Simulation summary

r2SCAN gives La4CoBi2 [I4/mmm] a superconducting gap variation over the Fermi surface (r2SCAN) of 63 %, a clean-limit coherence length of 132.5 nm, a clean-limit London penetration depth (r2SCAN) of 104 nm, a λep⟨(ħω)²⟩ with the r²SCAN functional of 66 meV² and a r2SCAN logarithmically averaged phonon energy ħω_log of 9.1 meV.
r2SCAN predicts that Ti6ON5 [C2/m] has a superconducting gap variation over the Fermi surface (r2SCAN) of 31 %, an intrinsic coherence length ξ0 from r²SCAN of 16 nm, an intrinsic London penetration depth of 55 nm, a λep⟨(ħω)²⟩ with the r²SCAN functional of 1475 meV² and a r2SCAN logarithmically averaged phonon energy ħω_log of 33.8 meV.
r2SCAN gives Ti2V3C4 [C2/m] a superconducting gap variation over the Fermi surface (r2SCAN) of 166 %, an intrinsic coherence length ξ0 from r²SCAN of 330 nm, a clean-limit London penetration depth (r2SCAN) of 77 nm, a λep⟨(ħω)²⟩ with the r²SCAN functional of 974 meV² and a r2SCAN logarithmically averaged phonon energy ħω_log of 37.2 meV.
r2SCAN predicts that AcSi3 [P63/mmc] has a superconducting gap variation over the Fermi surface (r2SCAN) of 46 %, an intrinsic coherence length ξ0 from r²SCAN of 225 nm, an intrinsic London penetration depth of 42 nm, a λep⟨(ħω)²⟩ with the r²SCAN functional of 341 meV² and a r2SCAN logarithmically averaged phonon energy ħω_log of 18.3 meV.
r2SCAN predicts that Zr4N3 [C2/m] has a superconducting gap variation over the Fermi surface (r2SCAN) of 48 %, an intrinsic coherence length ξ0 from r²SCAN of 398 nm, an intrinsic London penetration depth of 60 nm, a λep⟨(ħω)²⟩ with the r²SCAN functional of 612 meV² and a r2SCAN logarithmically averaged phonon energy ħω_log of 27.8 meV.
r2SCAN predicts that Sc5Ni2 [C2/c] has a superconducting gap variation over the Fermi surface (r2SCAN) of 23 %, an intrinsic coherence length ξ0 from r²SCAN of 29 nm, a clean-limit London penetration depth (r2SCAN) of 144 nm, a twice the first moment of the Eliashberg function α²F(ω) of 205 meV² and a r2SCAN logarithmically averaged phonon energy ħω_log of 14.0 meV.
r2SCAN predicts that Ho5S4 [R-3m] has a superconducting gap variation over the Fermi surface (r2SCAN) of 25 %, an intrinsic coherence length ξ0 from r²SCAN of 185 nm, a clean-limit London penetration depth (r2SCAN) of 79 nm, a λep⟨(ħω)²⟩ with the r²SCAN functional of 155 meV² and an ωln of 11.3 meV.
r2SCAN gives Pr2Ni2In [P4/mbm] a superconducting gap variation over the Fermi surface (r2SCAN) of 36 %, an intrinsic coherence length ξ0 from r²SCAN of 377 nm, a clean-limit London penetration depth (r2SCAN) of 67 nm, a λep⟨(ħω)²⟩ with the r²SCAN functional of 73 meV² and a r2SCAN logarithmically averaged phonon energy ħω_log of 10.3 meV.
r2SCAN gives SrIn5 [P6/mmm] a superconducting gap variation over the Fermi surface (r2SCAN) of 23 %, an intrinsic coherence length ξ0 from r²SCAN of 101 nm, a clean-limit London penetration depth (r2SCAN) of 51 nm, a λep⟨(ħω)²⟩ with the r²SCAN functional of 59 meV² and a r2SCAN logarithmically averaged phonon energy ħω_log of 5.0 meV.
r2SCAN predicts that Sc2HfS4 [Cmmm] has a superconducting gap variation over the Fermi surface (r2SCAN) of 130 %, an intrinsic coherence length ξ0 from r²SCAN of 114 nm, a clean-limit London penetration depth (r2SCAN) of 61 nm, a λep⟨(ħω)²⟩ with the r²SCAN functional of 271 meV², a r2SCAN logarithmically averaged phonon energy ħω_log of 13.2 meV and a clean-limit depairing current density of 24.1 MA/cm².
r2SCAN gives Hf6CN5 [C2/m] a superconducting gap variation over the Fermi surface (r2SCAN) of 51 %, an intrinsic coherence length ξ0 from r²SCAN of 195 nm, a clean-limit London penetration depth (r2SCAN) of 38 nm, a λep⟨(ħω)²⟩ with the r²SCAN functional of 983 meV² and a r2SCAN logarithmically averaged phonon energy ħω_log of 27.1 meV.
r2SCAN gives Pr7Pt3 [P63mc] a superconducting gap variation over the Fermi surface (r2SCAN) of 15 %, an intrinsic coherence length ξ0 from r²SCAN of 106 nm, a clean-limit London penetration depth (r2SCAN) of 139 nm, a twice the first moment of the Eliashberg function α²F(ω) of 52.5 meV² and a r2SCAN logarithmically averaged phonon energy ħω_log of 7.6 meV.
r2SCAN predicts that BaZn [Pm-3m] has a superconducting gap variation over the Fermi surface (r2SCAN) of 31 %, an intrinsic coherence length ξ0 from r²SCAN of 504 nm, a clean-limit London penetration depth (r2SCAN) of 50 nm, a λep⟨(ħω)²⟩ with the r²SCAN functional of 43 meV² and a r2SCAN logarithmically averaged phonon energy ħω_log of 7.9 meV.